Simulation summary

Compound, Space group, System, Functional, Result
B2 GdAg, -, -, PBEsol+U, DOS near E_F (about ±0.2 eV) 0.957 states/eV per atom; average v_F 4.596 10⁵ m/s; spin polarization ratio near the Fermi energy 26.72 %; largest local spin magnetic moment μ_spin 7.037 μ_B
Sr2CuCl4I2, I4/mmm, -, r²SCAN+SOC, DOS near E_F (about ±0.2 eV) 0.480 states/eV per atom
TiSnS4, -, isolated sheet, PBE, DOS near E_F (about ±0.2 eV) 0.149 states/eV per atom
IrCu, Pm-3m, -, PBEsol, DOS near E_F (about ±0.2 eV) 1.749 states/eV per atom; average v_F 3.138 10⁵ m/s; energy difference ΔE with respect to the P-1 phase -163.2 meV per atom